| Crystal | System | Functional | Remark | Mean length of the stretching bonds [Å] |
|---|---|---|---|---|
| SiO$_2$(101) (α-cristobalite, 4.9 single silanols/nm²) | band of the Si-O stretch of OH bonded to Si (mixed with the bend of OH bonded to Si; motion of the slab's own bonds; 7 modes per cell) at the reacting site before the step O-SiMe3* + Al2Me6 → O-Al2Me5* + SiMe4 (earlier: SiMe3(NMe2) binds at O-H and loses NMe2 as HNMe2), cell covering 1.6 square nanometres | PBEsol | - | 1.641 |
| clean Mo(110) surface | band of the symmetric W-C stretch of C bonded to O and W (mixed with the skeletal bend at C bonded to O and W; one mode per cell) at the reacting site after the step W(CO)6 → W(CO)5* + CO*, cell covering 1.1 square nanometres | rev-vdW-DF2 | the product may have lower forms | 2.042 |
| bare (10$\bar{1}$0) surface of AlN | band of the symmetric Si-C stretch of CH3 bonded to Si (mixed with the Al-N stretch of N bonded to three Al and Si; skeletal bend at Al bonded to four N; the higher in wavenumber of 2 such; one mode per cell) at the reacting site after the step SiMe3(NMe2) → SiMe3* + NMe2*, cell covering 0.9 square nanometres | rev-vdW-DF2 | the product may have lower forms | 1.879 |
| β-Si3N4(0001) with 6.0 NH2 and 6.0 NH per nm² | band of the antisymmetric C-H stretch of CH3 bonded to C (2 modes per cell) at the reacting site after the step N-H* + Si(nPr)(OMe)3 → N-Si(nPr)(OMe)2* + MeOH, 1.5 nm² cell | rev-vdW-DF2 | the product may have lower forms | 1.103 |